First-principles data

crystal, symmetry, functional, result
C7H3AsF8N4S3, P-1, r2SCAN+rVV10, carbon 2p occupation number per atom 2.6; centre of gravity of the occupied C 2p states with respect to the top of the valence band -4.84 eV; hydrogen 1s occupation number per atom 0.7; centre of gravity of the occupied H 1s states with respect to the top of the valence band -5.35 eV; arsenic 4s occupation number per atom 0.6; centre of gravity of the occupied As 4s states with respect to the top of the valence band -11.19 eV
Y2Rh2Cu, C2/c, r²SCAN, "resistivity × MFP, worst axis 22.7 ×10⁻¹⁶ Ω m²"
Ba6Sr3Mg, P21/m, r²SCAN, shear modulus of elasticity 5.8 GPa; tensile modulus 14.5 GPa; Poisson coefficient 0.26; mass density 3.21 g/cm3; bulk modulus of elasticity 10.1 GPa; universal anisotropy index A^U 0.47
Sc4Ir7Ga6, Im-3m, r²SCAN, CIELAB lightness L* 74; CIELAB a* -2; b* coordinate in CIELAB colour space -11; C* 11
Tl2Y2US6, C2/m, r2SCAN+rVV10, nearest-neighbour U–S distance 2.70 Å; nearest-neighbour Y–S distance 2.73 Å; nearest-neighbour Tl–S distance 3.22 Å
RhPd2Cu5, I4/mmm, r²SCAN, plasma frequency 4.14 eV; rms electron group velocity at EF 3.72 ×10⁵ m/s; figure of merit ρ0λ 13.4 ×10⁻¹⁶ Ω m²; minimum unscreened plasma frequency 3.99 eV; maximum plasma frequency 4.41 eV; ρλ product along the best axis 11.5 ×10⁻¹⁶ Ω m²
NdZn2, Imma, r²SCAN, 400–700 nm absorption cross section per volume of a sphere in water in the small-particle limit 20 μm²/μm³; 700–1350 nm absorption cross section per volume of a sphere in water in the small-particle limit 5.6 μm²/μm³
Nb3Mo5, Im-3m, r²SCAN, imaginary dielectric function ε2 (interband only) at 3 eV 19; imaginary dielectric function ε2 (interband only) at 5 eV 21